Compound; Symmetry; System; Theory; Remark; Result
adsorbate-free Ag(111); -; band of the umbrella of CH3 bonded to Si (3 modes per cell) at the reacting site after the step SiMe3(NMe2) → SiMe3* + NMe2*, supercell cross-section 1.2 nm²; rev-vdW-DF2; "such values missed their lab check in r2SCAN+rVV10; the product may have lower forms"; intensity-weighted band centre (harmonic) 1225 cm⁻¹
P_i in amorphous Ru72B28; -; relaxed from the largest voids, site-averaged; PBEsol on r²SCAN geometries; "the same calculation in r2SCAN missed its lab check; a learned potential made the glass; some hops end in hardly any well; single hops understate the barrier to diffusion"; minimum single-hop barrier 1.55 eV
GaN; -; Pd_Ga, charge +1, spin 1, about C3v symmetry, nucleus: Ga with 4 N at 1.93 to 1.98 Å, 3.18 Å from the atom with the most spin, mean of 3 alike; HSE06; the isotropic part lacks core polarization; "A_iso(⁶⁹Ga) -18.5 MHz; b(⁶⁹Ga) (axial hf term, A∥ = a + 2b) 0.48 MHz"
GaSb (F-43m) with 6.25% of the Ga atoms replaced by Cd (1.1×10²¹ cm⁻³); -; periodic doping, neutral charge state, lattice vectors held at pristine r2SCAN+rVV10 values, SOC off; r2SCAN; not checked against measurements; "hole Fermi energy E_v − E_F of the undoped host at equal hole density in the rigid-band approximation 0.388 eV; N(E_F) of the undoped host with rigid bands at the same hole concentration 4.8e+21 per eV per cm³"
an adatom of N on free-standing monolayer 1T-ZrSe2; -; -; r²SCAN+rVV10 + SOC; "the same atoms are lower as another defect; such values missed their lab check"; "(1+/0) CTL above the VBM 0.06 eV; (1+/0) CTL below the CBM 0.62 eV; ε(+1/0) − E_vac -5.77 eV"
zircon-type ZrSiO4; -; P_Si–F_O center, charge -1, spin 1/2, about C1 symmetry, nucleus: O with 1 Si at 1.62 Å and 2 Zr at 2.21 to 2.24 Å, 5.65 Å from the atom with the most spin; PBEsol on HSE06 geometries; "this charge is never the stable one; the sign means little, as η is near 1"; ¹⁷O NQCC -2.61 MHz
the transition state of the gas-phase reaction Hf(N(CH3)2)3Cp + cyclo[CH2SiH2CH2SiH2] → Hf(CH2SiH2CH2SiH2(cyclo[CHCHCHCHCH]))(N(CH3)2)3; -; "singlet path; second reactant: a molecular model of a carbosilane ring of two Si; surface modeled: a low-k organosilicate"; ωB97X-D3(BJ); another of the model's groups binds in the highest saddle, which may lie too low; "forming Si–C bond length 2.57 Å; Mayer bond order of the developing silicon–carbon bond 0.25"
AlN; -; N_i–Y_Al center, charge +1, spin 1, about C1 symmetry, nucleus: N with 4 Al at 1.84 to 1.91 Å, 2.89 Å from the atom with the most spin; DD-PBE0 on HSE06 geometries; -; "isotropic ¹⁴N hfcc 2.60 MHz; nitrogen-14 anisotropic hyperfine parameter (A∥ − a)/2 0.86 MHz; ¹⁴N quadrupole coupling constant e²qQ/h 0.39 MHz; spin density integrated over the atom's Voronoi cell 0.028 electrons"
cubic Co; Fm-3m, No. 225; He_i, spin-polarized (FM), energetically preferred site, CN(He–Co) = 4, reference: He in the gas phase; r²SCAN on rescaled RPBE geometries; "not checked against measurements; this functional tends to overestimate metals' moments"; "solution energy without ZPE correction 5.02 eV; energy of solution E_sol corrected for zero-point vibrations using RPBE frequencies 5.11 eV"
the gas-phase protolysis SiH2Cl2 + PH3 → PH2SiHCl2 + H2; -; -; transition-state theory with Eckart tunneling on r²SCAN-D4//ωB97X-D3(BJ); the same calculation in ωB97M-V missed its lab check on rates; "log10 k_HPL at 100 °C (k in cm³/molecule/s) -40.7; log10 k_HPL at 200 °C (k in cm³/molecule/s) -35.2; log10 k_HPL at 300 °C (k in cm³/molecule/s) -31.4; log10 k_HPL at 400 °C (k in cm³/molecule/s) -28.7"
ZnSe; -; H_i, 1×10²⁰ cm⁻³ of defects in the +1 charge state, neglecting phonon-carrier scattering; HSE06 (partly with r²SCAN force constants) + T-matrix and Boltzmann transport; "the same calculation in r2SCAN missed its lab check on dopants that give free carriers; the defect's scattering is probably a little low; rough, as an atom is too loosely held to be harmonic"; "average rate of phonon scattering by defects at 0.5 THz 0.53 ns⁻¹; average rate of phonon scattering by defects at 1 THz 30 ns⁻¹; average rate of phonon scattering by defects at 1.5 THz 79 ns⁻¹; average rate of phonon scattering by defects at 2 THz 50 ns⁻¹; average rate of phonon scattering by defects at 3 THz 43 ns⁻¹"
a-In–Ga–Zn–O with cation ratio In:Ga:Zn = 5:1:6; -; "O atom (bonded to 2 In and 2 Zn; 3.74 Å from the defect) at an O vacancy with one H 3.3 Å away (charge -1; as H on metal; the missing O was bonded to 2 In and 2 Zn; the metals nearest to the vacant site are In at 1.6 Å, Zn at 1.8 Å, Zn at 2.0 Å, Zn at 2.3 Å and Zn at 3.6 Å)"; LAK on r²SCAN geometries; "such values missed their lab check; a learned potential made the glass; it may ionize in a larger cell; metals trap two of the electrons, and in HSE06 such forms are almost never as stable as charge +1"; C_Q(¹⁷O) 2.84 MHz